| Crystal | Symmetry | System | Theory | Result |
|---|---|---|---|---|
| K2AlO2F | P-3m1 | on the lattice of K2RhO2F | r²SCAN+rVV10 | computed band gap 3.92 eV |
| LiNbO3-type MgTiO₃ | - | - | DFT-PBEsol | mean electron mass 1.82 m_e |